crystal & case & method & remark & adsorption energy difference from the bare surface (positive if weaker) [eV] \\
\hline
NH2 adsorbed on Ru(0001) precovered with 1.3 chd per nm² & 1.59 nm² cell, chd: 1,3-cyclohexadiene & RPBE//rev-vdW-DF2 & the same calculation in rev-vdW-DF2 missed its lab check on clean surfaces; the search may have missed a lower arrangement of the layer; the clean surface's cell may differ in width & 0.13 \\